LaPdGa (P-6m2), Pt substituting for Pd, 16.7% Pt by r2SCAN meta-GGA -> average DOS within approximately ±0.4 eV of the Fermi level 0.708 states/eV per atom
tetragonal caesium pertechnetate(1 0 0) slab, 9.0-Å-thick slab by DFT (PBEsol) -> EA 4.28 eV